PBEsol ΔSCF on r2SCAN+rVV10 geometries gives a surface Ir atom (bonded to 9 Ir, and to O of the adsorbate; 1.2 Å below the adsorbate-free surface's top heavy atom) beside reacted AlMe2(OiPr) (split into C4H10AlO (on Ir and O) and CH3 (on O)) on Ir(111)-(2×2) with 0.25 ML of O in fcc sites (areal coverage of 0.98 per square nanometer) (remark: its lab check passed, but had no case like this; other products may be lower) a core-level Ir 4f7/2 binding energy (from the Fermi level, calibrated to one measured line) of 60.78 eV and a core-level Ir 4f7/2 binding-energy shift (relative to the substrate's own line) of -0.03 eV.